1. Al3Se4 (P-43m): r2SCAN+rVV10 spectral width of the transparent region above the lowest plasmon frequency 1.92 eV, energy width of the hyperbolic regime 0.00 eV, chroma in the L*a*b* color space 24, CIE L* 27, a* (redness/greenness) 1, b* value -24